- Sn2Mg2SrBa in P-3m1: DFT-r2SCAN resistivity times mean free path along worst axis 128 ×10⁻¹⁶ Ω m²
- SnAu14As in Amm2: DFT-r2SCAN resistivity times mean free path along worst axis 19.4 ×10⁻¹⁶ Ω m²
- Zn2Rh3Co in P4/mmm: DFT-r2SCAN resistivity times mean free path along worst axis 16.5 ×10⁻¹⁶ Ω m², spin polarisation of current 27 %
- Cr2HfS4 in C2/m: DFT-r2SCAN resistivity times mean free path along worst axis 58.8 ×10⁻¹⁶ Ω m², spin polarisation of current 24 %
- InPdMg2 in P4/mmm: DFT-r2SCAN resistivity times mean free path along worst axis 13.1 ×10⁻¹⁶ Ω m²
- Au6CuCa2 in P-3m1: DFT-r2SCAN resistivity times mean free path along worst axis 17.9 ×10⁻¹⁶ Ω m²
- AgPd2P2O8 in Fddd: DFT-r2SCAN resistivity times mean free path along worst axis 259 ×10⁻¹⁶ Ω m², spin polarisation of current -100 %
- Ga2WHf2 in P4/mbm: DFT-r2SCAN resistivity times mean free path along worst axis 16.8 ×10⁻¹⁶ Ω m²
- La2Pd3Zn4Al in P-4m2: DFT-r2SCAN resistivity times mean free path along worst axis 30.0 ×10⁻¹⁶ Ω m²
- Fe4Rh4Pt5 in I4/m: DFT-r2SCAN resistivity times mean free path along worst axis 14.7 ×10⁻¹⁶ Ω m², spin polarisation of current 45 %
- FeZn2Al in I4/mmm: DFT-r2SCAN resistivity times mean free path along worst axis 24.5 ×10⁻¹⁶ Ω m²
- Sr3Ni2In3 in C2/m: DFT-r2SCAN resistivity times mean free path along worst axis 31.2 ×10⁻¹⁶ Ω m²
- NiFeTa2 in Amm2: DFT-r2SCAN resistivity times mean free path along worst axis 54.0 ×10⁻¹⁶ Ω m²
- Ag2La4S in C2/m: DFT-r2SCAN resistivity times mean free path along worst axis 43.9 ×10⁻¹⁶ Ω m², spin polarisation of current -4 %
- TaTiB in Cmcm: DFT-r2SCAN resistivity times mean free path along worst axis 23.3 ×10⁻¹⁶ Ω m², spin polarisation of current 21 %
- Cu3Ag2Al2 in C2/m: DFT-r2SCAN resistivity times mean free path along worst axis 11.0 ×10⁻¹⁶ Ω m²
- In2PdRh3Y2 in P3m1: DFT-r2SCAN resistivity times mean free path along worst axis 20.8 ×10⁻¹⁶ Ω m²
- Rh4MgLa2As3 in P-4m2: DFT-r2SCAN resistivity times mean free path along worst axis 32.0 ×10⁻¹⁶ Ω m²
- RhLaH2 in P4/mmm: DFT-r2SCAN resistivity times mean free path along worst axis 17.1 ×10⁻¹⁶ Ω m²
- CuZrMgSc in P4mm: DFT-r2SCAN resistivity times mean free path along worst axis 18.4 ×10⁻¹⁶ Ω m², spin polarisation of current -7 %
- RhMgP in Pnma: DFT-r2SCAN resistivity times mean free path along worst axis 25.0 ×10⁻¹⁶ Ω m²
- Zn3IrLa2Ge4 in P-4m2: DFT-r2SCAN resistivity times mean free path along worst axis 24.0 ×10⁻¹⁶ Ω m²
- La4Y3S8 in C2/m: r2SCAN+rVV10 resistivity times mean free path along worst axis 23.6 ×10⁻¹⁶ Ω m²
- GaNiLi in P63/mmc: DFT-r2SCAN resistivity times mean free path along worst axis 8.56 ×10⁻¹⁶ Ω m²
- Al3Fe4Mn in P4/mmm: DFT-r2SCAN resistivity times mean free path along worst axis 31.4 ×10⁻¹⁶ Ω m², spin polarisation of current -23 %
- SnRu4Y5 in P4/mmm: DFT-r2SCAN resistivity times mean free path along worst axis 32.8 ×10⁻¹⁶ Ω m²
- Mn3SrGe2 in P63/mmc: DFT-r2SCAN resistivity times mean free path along worst axis 28.6 ×10⁻¹⁶ Ω m², spin polarisation of current 58 %
- BaCaN in R3m: r2SCAN+rVV10 resistivity times mean free path along worst axis 202 ×10⁻¹⁶ Ω m²
- SnAl7Sr2 in P-4m2: DFT-r2SCAN resistivity times mean free path along worst axis 90.1 ×10⁻¹⁶ Ω m²
- YSc3Ag2 in Pmc21: DFT-r2SCAN resistivity times mean free path along worst axis 51.8 ×10⁻¹⁶ Ω m²
- NpSbSe4 in C2/m: r2SCAN+rVV10 resistivity times mean free path along worst axis 119 ×10⁻¹⁶ Ω m²
- PtPdRhMn in Pmmm: DFT-r2SCAN resistivity times mean free path along worst axis 8.23 ×10⁻¹⁶ Ω m²